DFT results

[PBEsol+D3] Mg2Al in P63/mmc: ΔHf = 0.01 eV/atom